Calculations on O at infinite dilution in YTaN2 (Pnma) with r2SCAN yield a heat of solution of O on N's site of -4.30 eV, a heat of solution of O on N's site at saturation of 1.09 eV and a change of volume by one atom of O on N's site of -0.9 Å³.